Computed values

## HfMoN2 (Pnma)
DFT-r2SCAN results
stiffness matrix element C44: 188 GPa
stiffness matrix element C55: 150 GPa
stiffness matrix element C66: 176 GPa

## BaS4Sb2 (P21/c, #14)
r2SCAN+rVV10 shifted to the HSE06 gap results
n(589 nm) at 36° from c: 3.02
refractive index nb at 589 nm: 3.10
refractive index for 589 nm light polarised at an angle of 25° to the a-axis: 3.57

## GaSc2Zn2 (Cmmm, #65)
DFT-r2SCAN results
Sc 3d contribution to N(EF) in states per eV per Sc atom: 1.24
Zn 3d contribution to N(EF) in states per eV per Zn atom: 0.018
Ga 4s contribution to N(EF) in states per eV per Ga atom: 0.019
Ga 4p contribution to N(EF) in states per eV per Ga atom: 0.30

## AuMgMn2N (P4/mmm, #123)
DFT-r2SCAN results
net magnetic moment μ: 0.00 Bohr magnetons per atom